First-principles data

| Compound | Symmetry | Case | Theory | Result |
|---|---|---|---|---|
| PbSnPBi | R3m | - | DFT-LDA | average DOS within approximately ±0.2 eV of the Fermi level 0.419 states/eV per atom; mean carrier speed at the Fermi energy 6.967 10⁵ m/s |
| VCaPbO4 | I4mm | - | GGA-PBE | average DOS within approximately ±0.2 eV of the Fermi level 0.276 states/eV per atom; spin polarisation near the Fermi level 83.38 %; largest local spin magnetic moment μ_spin 0.788 Bohr magnetons |
| HfTi3N2 | Amm2 | -0.5% biaxial strain in the (010) plane | GGA-PBEsol | average DOS within approximately ±0.2 eV of the Fermi level 0.470 states/eV per atom; E_strain 1.022 meV/atom; ⟨σ_∥⟩ (tension positive) -2.554 GPa |
| CoFeMn | I4mm | - | r²SCAN | average DOS within approximately ±0.2 eV of the Fermi level 0.737 states/eV per atom; mean carrier speed at the Fermi energy 3.619 10⁵ m/s; spin polarisation near the Fermi level -40.79 %; largest local spin magnetic moment μ_spin 3.072 Bohr magnetons |